Task: estimate the transition-state theory on r²SCAN+rVV10 result for (dimethylamino)trimethylsilane adsorbed on clean (111) facet of Pt (surface cell area 1.07 nm²) (remark: its electronic state is in doubt).
Answer: Arrhenius E_des for intact molecular desorption at 250 °C 1.48 eV, log10 of the pre-exponential factor for molecular desorption in s⁻¹ at 250 °C 18.6, base-10 logarithm of the rate constant for desorption of the intact molecule in s⁻¹ at 150 °C 1.0, base-10 logarithm of the rate constant for desorption of the intact molecule in s⁻¹ at 250 °C 4.4, base-10 logarithm of the rate constant for desorption of the intact molecule in s⁻¹ at 350 °C 6.6 and base-10 logarithm of the rate constant for desorption of the intact molecule in s⁻¹ at 450 °C 8.3

Q: What does transition-state theory on rev-vdW-DF2//r²SCAN+rVV10 give for MoCl5 adsorbed on a full inhibitor layer of isopropanol (bound by iPrOH → C3H7O* + ½ H2; 4.0 per nm²) on clean (110) facet of W (surface cell area 1.48 nm²) (remark: not checked against measurements; the inhibitors move aside, over an unknown barrier; with estimated vibrations)?
A: The Arrhenius E_des for intact molecular desorption at 400 °C is 4.15 eV, the base-10 logarithm of the rate constant for desorption of the intact molecule in s⁻¹ at 250 °C is -21.3, the base-10 logarithm of the rate constant for desorption of the intact molecule in s⁻¹ at 400 °C is -12.4 and the base-10 logarithm of the rate constant for desorption of the intact molecule in s⁻¹ at 550 °C is -6.8.

Q: What does transition-state theory on optB88-vdW//r²SCAN+rVV10 give for (diisopropylamino)silane adsorbed on a full inhibitor layer of (dimethylamino)trimethylsilane (bound by SiMe3(NMe2) → SiC5H14N* + ½ H2; 2.0 per nm²), less one molecule per cell, on clean (110) facet of Mo (surface cell area 1.54 nm²) (remark: not checked against measurements; with estimated vibrations)?
A: The Arrhenius E_des for intact molecular desorption at 250 °C is 3.11 eV, the base-10 logarithm of the rate constant for desorption of the intact molecule in s⁻¹ at 150 °C is -18.4, the base-10 logarithm of the rate constant for desorption of the intact molecule in s⁻¹ at 250 °C is -11.3 and the base-10 logarithm of the rate constant for desorption of the intact molecule in s⁻¹ at 350 °C is -6.5.

Task: estimate the transition-state theory on r²SCAN+rVV10 result for H2 adsorbed on a full inhibitor layer of trimethoxy(propyl)silane (bound by Si(nPr)(OMe)3 → SiC6H15O3* + ½ H2; 1.9 per nm²) on clean (0001) facet of Ru (surface cell area 1.57 nm²) (remark: this method missed its lab check on layers' densities and losses; the adsorbed molecule has a nearly broken bond; the reference surface relaxed to a lower form).
Answer: Arrhenius E_des for intact molecular desorption at 250 °C 0.33 eV, log10 of the pre-exponential factor for molecular desorption in s⁻¹ at 250 °C 15.1, base-10 logarithm of the rate constant for desorption of the intact molecule in s⁻¹ at 150 °C 11.1, base-10 logarithm of the rate constant for desorption of the intact molecule in s⁻¹ at 250 °C 11.9, base-10 logarithm of the rate constant for desorption of the intact molecule in s⁻¹ at 350 °C 12.4 and base-10 logarithm of the rate constant for desorption of the intact molecule in s⁻¹ at 450 °C 12.7

Task: estimate the transition-state theory on r²SCAN+rVV10 result for tricarbonyl(1,3-cyclohexadiene)ruthenium adsorbed on a full inhibitor layer of (dimethylamino)trimethylsilane (bound by SiMe3(NMe2) + H* → SiC3H9* + C2H7N; 2.8 per nm²), less one molecule per cell, on amorphous SiO2 with 4.1 OH per nm² (1.45 nm² cell) (remark: not checked against measurements; one patch of a glass that a learned potential made; the slab has a lower form; with estimated vibrations).
Answer: Arrhenius E_des for intact molecular desorption at 250 °C 0.57 eV, log10 of the pre-exponential factor for molecular desorption in s⁻¹ at 250 °C 18.1, base-10 logarithm of the rate constant for desorption of the intact molecule in s⁻¹ at 150 °C 11.2 and base-10 logarithm of the rate constant for desorption of the intact molecule in s⁻¹ at 250 °C 12.5

Q: What does transition-state theory on optB88-vdW//r²SCAN+rVV10 give for tricarbonyl(trimethylenemethane)ruthenium adsorbed on a full inhibitor layer of bis(dimethylamino)dimethylsilane (bound by SiMe2(NMe2)2 + H* → SiC4H12N* + C2H7N; 2.0 per nm²), less one molecule per cell, on a-TiO2 slab with 4.1 surface OH per nm² (surface cell area 1.46 nm²) (remark: not checked against measurements; one patch of a glass that a learned potential made; with estimated vibrations)?
A: The Arrhenius E_des for intact molecular desorption at 250 °C is 0.83 eV, the base-10 logarithm of the rate constant for desorption of the intact molecule in s⁻¹ at 150 °C is 7.6, the base-10 logarithm of the rate constant for desorption of the intact molecule in s⁻¹ at 250 °C is 9.6 and the base-10 logarithm of the rate constant for desorption of the intact molecule in s⁻¹ at 350 °C is 10.8.

Q: What does transition-state theory on rev-vdW-DF2//r²SCAN+rVV10 give for H2O adsorbed on a full inhibitor layer of acetylacetone (enol) (bound by Hacac → C5H7O2* + ½ H2; 3.4 per nm²) on bare TiN(100) (1.78 nm² cell) (remark: r2SCAN+rVV10 missed its lab check on layers' densities and losses)?
A: The Arrhenius E_des for intact molecular desorption at 250 °C is 0.90 eV, the base-10 logarithm of the rate constant for desorption of the intact molecule in s⁻¹ at 150 °C is 6.2, the base-10 logarithm of the rate constant for desorption of the intact molecule in s⁻¹ at 250 °C is 8.3, the base-10 logarithm of the rate constant for desorption of the intact molecule in s⁻¹ at 350 °C is 9.7 and the base-10 logarithm of the rate constant for desorption of the intact molecule in s⁻¹ at 450 °C is 10.6.

Task: estimate the transition-state theory on optB88-vdW//r²SCAN+rVV10 result for MoF6 adsorbed on AlN(0001), with NH2 on three in four of the top Al atoms and NH3 on the rest (1.00 nm² cell) (remark: not checked against measurements; includes a surface proton's move; the polar slab has an unscreened field).
Answer: Arrhenius E_des for intact molecular desorption at 250 °C 1.21 eV, base-10 logarithm of the rate constant for desorption of the intact molecule in s⁻¹ at 150 °C 4.9, base-10 logarithm of the rate constant for desorption of the intact molecule in s⁻¹ at 250 °C 7.7, base-10 logarithm of the rate constant for desorption of the intact molecule in s⁻¹ at 350 °C 9.6 and base-10 logarithm of the rate constant for desorption of the intact molecule in s⁻¹ at 450 °C 10.9